First-principles data

| Formula | Space group | Method | Formation energy [eV per atom] |
|---|---|---|---|
| Li2La2Ge3 | Cmcm | PET-MAD-S 1.6 (machine-learned potential) | -0.81 |
| ScVGe4 | F222 | SevenNet-0 (machine-learned potential) | -0.34 |